Computed values

Within r2SCAN+U, monoclinic Li5V3O8 [C2/m] is found to have a mean linear CTE at 300 K (r2SCAN+U, full QHA) of 16.3 ppm/K, a fraction of the positive contribution to thermal expansion canceled by modes with negative Grüneisen parameters at 300 K (r2SCAN+U) of 1 % and a mismatch between 17 × 10⁻⁶/K and the mean linear thermal expansion at 300 K by r2SCAN+U of 1.8 10⁻⁶/K.